| Crystal | Symmetry | Case | Theory | Remark | Result |
|---|---|---|---|---|---|
| homogeneous gas-phase protolytic reaction between TaClF4 and HCl producing TaCl2F3 and HF | - | - | ωB97M-V//ωB97X-D3(BJ) | this method missed its lab check on activation energies; the saddle lies below the separated products | singlet TS enthalpy relative to isolated reactants (T = 298 K) 17.7 kJ/mol |
| A-type La2O3 | - | complex formed by substitutional Ge on the La site and substitutional Hf on the La site, charge +2, atom: Hf with 6 O at 2.09 to 2.17 Å, part of the defect | HSE06 ΔSCF on r2SCAN geometries | such values missed their lab check, which had only other elements; the frozen core may make Hf's shifts 10 to 20% too large | Hf 4f XPS chemical shift vs. Hf on the La site (q = +1) 0.15 eV |
| gaseous TaH5 | - | name: tantalum pentahydride | G0W0@ωB97X-D3(BJ)//ωB97X-D3(BJ) | not checked against measurements | EB of occupied level 1 (numbered from the HOMO, degenerate levels grouped) 11.3 eV; EB of occupied level 2 (numbered from the HOMO, degenerate levels grouped) 11.6 eV; EB of occupied level 3 (numbered from the HOMO, degenerate levels grouped) 11.9 eV; EB of occupied level 4 (numbered from the HOMO, degenerate levels grouped) 13.8 eV |
| molybdenum carbide (Mo2C) | Pbcn | vacancy-mediated Ta diffusion, replacing molybdenum, paired with a molybdenum vacancy, with a < c < b | r2SCAN | - | q_Bader(Ta) at the transition state 1.39 e; magnetic moment of Ta at the transition state 0 Bohr magnetons; relaxation volume ΔV_rel at the transition state -0.7 Å³; minimum Ta-C distance at the transition state 2.11 Å |
| bare alpha-Al2O3 (0001) | - | surface Al atom (bonded to 3 O, and to O of the adsorbate; 0.3 Å above the adsorbate-free surface's top heavy atom) beside intact adsorbed COS, surface concentration Γ = 0.73 nm⁻² | PBEsol ΔSCF on r2SCAN+rVV10 geometries | its lab check passed, but had no case like this; its calibration, in a metal, may not carry over | Al 2p3/2 binding energy (referenced to the vacuum level of the adsorbate-free surface, calibrated to one measured line) 78.78 eV |
| transition state for acid hydrolysis of the Sn-O bond of Sn(OH)F2-OSn(OH)3 (a SnO2 cluster model) by H3O⁺ in water | - | 3 further explicit waters, etchant at 1 mol/L, hydrolysis; at this point: Sn-O breaks | B3LYP-D4/C-PCM | - | distance between the central Sn and the leaving O 3.218 Å; imaginary frequency magnitude 53 cm^-1 |
| loss of one I atom from adsorbed AlClI2 to the surface, forming AlClI* and I*, on Al-terminated Ni2Al3(10-11) | - | - | r2SCAN+rVV10//rev-vdW-DF2 | this method puts whole depositions too far uphill | reaction energy E_rxn, non-interacting separate adsorbates -0.01 eV |
| rutile SnO2 | P4_2/mnm | complex formed by substitutional Zn on the Sn site and a vacancy on the O sublattice, most stable geometry for each charge state | HSE06 | the supercell may bias an open shell's anisotropy; not checked against measurements | change in defect formation energy at -1.5% volumetric strain under hydrostatic deformation, charge state +1, Fermi level at the VBM 32 meV; change in defect formation energy at +1.5% volumetric strain under hydrostatic deformation, charge state +1, Fermi level at the VBM -51 meV; change in defect formation energy at +2% biaxial strain in the (001) plane for charge state +1, with the Fermi level at the VBM -131 meV; ΔE_form (-1% strain, uniaxial stress ∥ [100], q = +1, EF at VBM, most stable orientation) -1 meV; ΔE_form (+1% strain, uniaxial stress ∥ [100], q = +1, EF at VBM, most stable orientation) -17 meV |
| surface-bound Al(CH3CH(CH2)CH3)2F on NiAl(100) with aluminum termination | - | - | RPBE//rev-vdW-DF2 | the same calculation in rev-vdW-DF2 missed its lab check on binding energies; some starts fell apart, so it may be short-lived | harmonic free energy of adsorption at 10 Pa and 200 °C 0.45 eV; harmonic free energy of adsorption at 10 Pa and 300 °C 0.75 eV; harmonic free energy of adsorption at 10 Pa and 400 °C 1.05 eV |
| W(110) with 10.6 × 10¹⁴ F atoms/cm² adsorbed onto its 0.5 ML (2×1) phase of threefold-hollow O | - | A = 1.13 nm² per surface cell | rev-vdW-DF2//r2SCAN+rVV10 | a rebuilt layer, which a real surface needn't reach; r2SCAN+rVV10 missed its lab check on level shifts | work function Φ 6.16 eV; Φ(modified) − Φ(unmodified) 0.89 eV |
| MoCl4 adsorbed on Si-terminated Mo3Si(110) precovered with 5.9 I per nm² | - | 1.35 nm² cell | RPBE//rev-vdW-DF2 | the same calculation in rev-vdW-DF2 missed its lab check on clean surfaces; it may split as it lands; it binds differently on the clean surface | weakening of adsorption relative to the clean surface (positive if weaker) 1.85 eV |
| o-HfO2 | Pca2_1 | complex formed by substitutional F on the O site and a H interstitial, charge -1, spin 1/2, on the O site with 3 Hf at a mean 2.10 Å, about C1 symmetry, nucleus: Hf with 1 H at 1.98 Å, 6 O at 2.07 to 2.58 Å and 1 F at 2.54 Å, with the most spin | DD-PBE0 on HSE06 geometries | this charge is never the stable one; the electron may be partly the host's own | local spin population from Voronoi analysis 0.265 electrons |